compound	space group	functional	theoretical energy gap [eV]
MgPdO3	R-3	mTASK	2.4